DFT results

r2SCAN predicts that cubic dysprosium monosulfide (DyS) [No. 225] has a shear modulus of 50 GPa and a Young's modulus of 129 GPa.
HSE06 predicts that orthorhombic Ta₃Sb₅O₁₅ [No. 30] has a calculated band gap of 3.01 eV.
r2SCAN gives the (105) surface of MgCu2Ge2 [I4/mmm] a surface energy of 0.76 J/m2.
r2SCAN gives CsBaPS4 [Pnma] a volume of 29.3 Å³/atom.
r2SCAN gives MgInCrS4 [Imma] a bulk modulus of 78 GPa.
G0W0 with the Wannier-Mott model (from r2SCAN) predicts that ZnGa2SiAs4 [I-42m] (remark: with the binding by the Wannier-Mott model) has a calculated optical gap by G0W0 and the Bethe-Salpeter equation of 1.79 eV and an energy of the lowest direct exciton by G0W0 and the Bethe-Salpeter equation of 1.79 eV.
PBE0 predicts that monoclinic La₈SrBa₃F₃₂ [No. 8] (spin-restricted) has an energy of formation of -4.27 eV/atom.
HSE06+D3 predicts that tetragonal Ga₂InAg₃S₆ [No. 82] has a volume of 21.8 Å³/atom.
r2SCAN gives Pt8Cd [I4/mmm] a bulk modulus of 245 GPa.
r2SCAN, against HSE06's band edges gives interstitial C in GaNb3O9 [Pmc21] a defect's donor level, below the conduction-band bottom of 0.51 eV and a defect's deepest level, from the nearer band edge of 0.84 eV.
r2SCAN predicts that rhombohedral Pd₃Rh₂ [No. 166] (remark: the magnetic order is undecided) has a net moment of 0.13 μB/atom.
r2SCAN gives orthorhombic AgSc₃S [No. 62] a density of 4.44 g/cm³, an energy above competing phases of 27 meV/atom, a cohesive energy of 4.53 eV/atom and a states at Fermi level of 0.58 per eV per atom.
r2SCAN gives monoclinic Sn₅Pd₅Nd₃ [No. 12] a density of 9.11 g/cm³, an energy above competing phases of 10 meV/atom and a states at Fermi level of 0.39 per eV per atom.
r2SCAN gives MgAl2Se2S2 [R-3m] a bulk modulus of 31 GPa.
r2SCAN+rVV10 predicts that trigonal Eu₂PBr₂ [No. 164] has an energy of formation of -1.91 eV/atom.
a hydrogen-like model (on r2SCAN+rVV10's band mass) gives the point defect Hᵢ in tetragonal Li₂RbPTe₄ [No. 121] (remark: a hydrogen-like estimate) an interstitial hydrogen's donor level below the conduction-band bottom, by DD-RSH-CAM of 0.09 eV and a defect's deepest level by DD-RSH-CAM, from the nearer band edge of 0.09 eV.